compound; space group; case; functional; remark; result; measured
monoclinic CuCdAlTe3; Cm; -; GAM; -; softest optical mode frequency at q = 0 (negative if unstable) 43.00 1/cm; -
hexagonal CrSnO2; P6_3/mmc; +0.75% biaxial strain in the (11-20) plane; PET-OMat-S (machine-learned potential); -; softest optical mode frequency at q = 0 (negative if unstable) 39.48 1/cm; -
tetragonal K2CaGeO4; I-4; -; PBEsol; -; "softest optical mode frequency at q = 0 (negative if unstable) 67.14 1/cm; mean high-frequency relative permittivity 2.865; orientationally averaged refractive index in the long-wavelength limit 1.693; extraordinary minus ordinary refractive index -0.016"; -
tetragonal LaYCu2O2Te2; P4mm; -; PBEsol; -; softest optical mode frequency at q = 0 (negative if unstable) 42.20 1/cm; -
rhombohedral Rb3ScBr6; R-3; -; PBEsol; -; "softest optical mode frequency at q = 0 (negative if unstable) 35.26 1/cm; mean high-frequency relative permittivity 2.954; orientationally averaged refractive index in the long-wavelength limit 1.719; extraordinary minus ordinary refractive index 0.025"; -
rhombohedral NiCoS2; R-3m; -; PBEsol; -; softest optical mode frequency at q = 0 (negative if unstable) 110.1 1/cm; -
V4W; R-3m; -; r2SCAN; -; softest optical mode frequency at q = 0 (negative if unstable) 184.7 1/cm; -
trigonal ordered In0.5Ga0.5Sb; P3m1; -; HSE06; -; softest optical mode frequency at q = 0 (negative if unstable) 37.46 1/cm; -
monoclinic ordered SnS0.5Se1.5; C2; -; LDA; doubtful: it relaxed to a cell whose proportions differ from the given one's by over 8%; softest optical mode frequency at q = 0 (negative if unstable) 26.86 1/cm; -
triclinic ordered ReAs1.5P2.5; P1; -; PET-OMat-S (machine-learned potential); -; softest optical mode frequency at q = 0 (negative if unstable) 94.30 1/cm; -
B2 RhAl; -; +2% uniaxial strain along [110], other dimensions held; r2SCAN; -; softest optical mode frequency at q = 0 (negative if unstable) 262.9 1/cm; -
tetragonal RhCuGa2; I-4m2; on the lattice of CoCuGa2; r2SCAN; -; softest optical mode frequency at q = 0 (negative if unstable) 117.4 1/cm; -
tetragonal Nb2Zn; I4/mcm; -; PBEsol; -; softest optical mode frequency at q = 0 (negative if unstable) 102.8 1/cm; -
rhombohedral CsTl2BiF6; R3; -; PET-MAD-S 1.6 (machine-learned potential); -; softest optical mode frequency at q = 0 (negative if unstable) 46.09 1/cm; -
WC-type NbN; P-6m2; -1% uniaxial strain along [11-20]; HSE06; -; softest optical mode frequency at q = 0 (negative if unstable) 547.8 1/cm; -
PdAuCuSn2; P3m1; -; r2SCAN; -; softest optical mode frequency at q = 0 (negative if unstable) 32.23 1/cm; -
tetragonal Ir4Ga3Ge; P4/mmm; -; PBEsol; -; softest optical mode frequency at q = 0 (negative if unstable) 56.24 1/cm; -
nine-layer rhombohedral BaRuO3; -; -; PET-MAD-S 1.6 (machine-learned potential); -; softest optical mode frequency at q = 0 (negative if unstable) 51.85 1/cm; -
trigonal In3P2As; P-3m1; -; GFN1-xTB (tight binding); -; softest optical mode frequency at q = 0 (negative if unstable) 107.6 1/cm; -
monoclinic Li2LaScTe4; P2/m; on the lattice of Li2LaYTe4; PBEsol; -; softest optical mode frequency at q = 0 (negative if unstable) 42.92 1/cm; -
monoclinic YSc3Al4Pb4; Cm; -; PBEsol; -; softest optical mode frequency at q = 0 (negative if unstable) 53.91 1/cm; -
corundum-type Ga2O3; -; +3% biaxial strain in the (10-10) plane; r2SCAN; -; "softest optical mode frequency at q = 0 (negative if unstable) 141.2 1/cm; average lattice thermal conductivity at 300 K 8.933 W/(m K); κL (⊥ c, 300 K) 8.377 W/(m K); c-axis phonon thermal conductivity κph at T = 300 K 10.05 W/(m K); average κL at 300 K (isotopically pure) 8.975 W/(m K)"; unstrained Ga2O3 (β, C2/m): thermal conductivity = 21 W/(m K)
NiAs-type SnCu; -; +4.5% shear strain between [0001] and [11-20]; optB88-vdW; -; softest optical mode frequency at q = 0 (negative if unstable) 85.14 1/cm; -
tetragonal HfAl2Mn3; P4/mmm; +5.4% shear strain between [100] and [001]; PBEsol; -; softest optical mode frequency at q = 0 (negative if unstable) 119.0 1/cm; -
RuCuNiAl3; P3m1; -; PBEsol; -; "softest optical mode frequency at q = 0 (negative if unstable) 130.9 1/cm; ρab (phonon-limited, 300 K) 17.23 μΩ-cm; ρph(300 K) along c 17.41 μΩ-cm; e-ph coupling constant 0.487; mean free path of electrons at 300 K 7.514 nm"; -
tetragonal CsCaP; P4/nmm; -0.5% biaxial strain in the (001) plane; r2SCAN+D4; -; "softest optical mode frequency at q = 0 (negative if unstable) 51.34 1/cm; mean high-frequency relative permittivity 5.255; orientationally averaged refractive index in the long-wavelength limit 2.292; extraordinary minus ordinary refractive index -0.037"; -
trigonal CoNiSn2; P-3m1; -; PBEsol; -; "softest optical mode frequency at q = 0 (negative if unstable) 143.7 1/cm; ρab (phonon-limited, 300 K) 7.115 μΩ-cm; ρph(300 K) along c 17.52 μΩ-cm; e-ph coupling constant 0.272; mean free path of electrons at 300 K 10.28 nm"; -
tetragonal ordered Hg0.6Zn0.4Te; I-4m2; +2.4% uniaxial strain along [001], other dimensions held; PET-OMAD-S+D3(BJ) (machine-learned potential); -; softest optical mode frequency at q = 0 (negative if unstable) 17.16 1/cm; -
In3WTe2; I4/mmm; -; HSE06; -; softest optical mode frequency at q = 0 (negative if unstable) -29.43 1/cm; -
orthorhombic Fr2ZnTe2; Ibam; -; PBEsol; -; "softest optical mode frequency at q = 0 (negative if unstable) 30.00 1/cm; mean high-frequency relative permittivity 5.249; orientationally averaged refractive index in the long-wavelength limit 2.291"; -
hexagonal ordered Sn0.5Ge0.5N; P6_3/mmc; -; r2SCAN; -; softest optical mode frequency at q = 0 (negative if unstable) -72.02 1/cm; -
NiAsSe; Pmn21; -; HSE06; -; softest optical mode frequency at q = 0 (negative if unstable) 111.9 1/cm; -